{"compound": "rhombohedral Ru₂Mo₄NbTi", "space_group": "R3̄m, No. 166", "method": "PET-MAD-S 1.6 (machine-learned potential)", "c44 [GPa]": 84.11, "isotropic Poisson ratio (VRH)": 0.318, "aggregate compressional wave velocity VP [km s⁻¹]": 5.528, "vt (polycrystal) [km s⁻¹]": 2.854, "elastic-constant Debye temperature TD [K]": 382.2}